DFT results

Q: What does r2SCAN give for Y2MgGe2 (P4/mbm)?
A: The volume is 22.4 Å³ per atom.

Q: What does r2SCAN+U give for a randomly mixed alloy of Y2Mo0.5Mn1.5O7 (Fd-3m)?
A: The volume is 11.6 Å³ per atom.